| compound | space group | system | theory | remark | electron affinity [eV] | observed |
|---|---|---|---|---|---|---|
| orthorhombic tridymite (SiO2) | C2221 | (110)-oriented surface, t_film = 4.4 Å | PBEsol | - | 2.9 | SiO2 (amorphous): electron affinity 0.9 eV (298 K) |
| GeSnO4 | Cmmm | (010) surface, 13.3 Å film | HSE06@PBE | - | 6.5 | - |
| Ga1 In1 Mg1 O4 (11-20) | R3m | t_film = 6.7 Å | LDA | - | 4.5 | - |
| ordered AlTe0.5Se0.5 | - | Bi_Se in a sheet, 1-in-12 replacement | HSE06 | doubtful | 4.8 | - |
| orthorhombic perovskite NaZnF3 (001) | - | t_film = 10.8 Å | PBEsol | - | 3.5 | - |
| NaCl-type BaS (110) | - | t_film = 11.4 Å | PBEsol+D3(BJ) | - | 2.2 | BaS (cubic, Fm-3m): electron affinity 0.84 eV (800 K) |
| In2GaSb2As | Cm | (010) surface, 9.0 Å film | r²SCAN+D4 | - | 3.8 | - |
| chalcostibite CuSbS2 (100) | - | t_film = 15.0 Å | r²SCAN | - | 4.8 | CuSbS2 (Pnma): electron affinity 3.43 eV (XPS) |
| Bi2 Ca1 Mg2 (0001) | P-3m1 | t_film = 15.2 Å | PBEsol+D3(BJ) | - | 3.1 | - |
| O3 Pb1 S1 (010) | P21/m | t_film = 5.3 Å | HSE06@PBE | - | 2.6 | - |
| O5 Ta2 (010) | Cmmm | t_film = 6.5 Å | HSE06@PBE | - | 3.0 | O5 Ta2 (phase not stated): electron affinity 3.2 eV |
| cubic AlSb (110) | - | t_film = 8.7 Å | HSEsol | - | 4.1 | electron affinity 3.65 eV (single crystal, (110) face, photoelectric threshold minus gap) |
| Ga6Te3Se2S | - | sheet | LDA | doubtful | 4.3 | - |
| ordered CdS0.8Se0.2 (100) | Imm2 | t_film = 6.2 Å | HSE06@PBE | - | 3.9 | - |
| S1 Se1 Zr1 | - | free-standing 2D crystal | PBE | - | 5.2 | - |
| Cs2 S3 (100) | Cmc21 | t_film = 7.6 Å | r²SCAN | - | 2.2 | - |
| Sb1 Sc1 Se1 Te2 | Cm | free-standing 2D crystal, number of layers: 1 | PBE+D3(BJ) | - | 4.5 | - |
| Al1 As1 Ga2 P2 (11-20) | P3m1 | t_film = 5.9 Å | PBEsol | - | 5.1 | - |
| Hf3 S4 Se1 Te1 | - | free-standing 2D crystal | r²SCAN | - | 4.9 | - |
| Al1 Li4 O6 Ta1 (010) | Amm2 | t_film = 10.3 Å | vdW-DF-C09 | - | 2.0 | - |
| Ge3SSeTe | P3m1 | (11-20) surface, 6.0 Å film | LDA | - | 4.4 | - |
| ordered In0.2Ga0.4Al0.4As (010) | Imm2 | t_film = 6.1 Å | LDA | - | 5.1 | - |
| As1 Cl3 I3 Sb1 | P3 | free-standing 2D crystal, number of layers: 1 | PBE+D3(BJ) | doubtful | 4.2 | - |
| ordered Ga0.5Al0.5N (010) | Pmc21 | t_film = 10.9 Å | PBE | - | 3.5 | - |
| O2 Sn1 (0001) | P3221 | t_film = 8.5 Å | LDA | - | 5.8 | O2 Sn1 (P42/mnm): electron affinity 4.8 eV |
| Cs2 I6 Sn1 (111) | Fm-3m | t_film = 13.9 Å | PBE | - | 5.2 | - |
| As2 Se3 | C2/m | free-standing 2D crystal, 4 layers thick | r²SCAN+D4 | - | 4.5 | - |
| ordered GeS0.2Te0.8 (010) | Cm | t_film = 4.1 Å | PBEsol | - | 3.9 | - |
| ordered InSe0.5S0.5 | R3m | free-standing 2D crystal, 2 layers thick | HSE06@PBE | doubtful | 4.6 | - |
| ordered Ga0.2Al0.8As (100) | Imm2 | t_film = 4.0 Å | HSE06@PBE | - | 3.5 | - |
| Ag1 Bi1 Cl2 O1 | Cmcm | free-standing 2D crystal, 2 layers thick | rev-vdW-DF2 | doubtful: the cells may differ in a second way, such as a distortion that only some of them made, so their differences needn't come from the stated change | 4.2 | - |
| K1 Rb1 S3 (100) | Cmc21 | t_film = 14.7 Å | HSE06@PBE | - | 2.9 | - |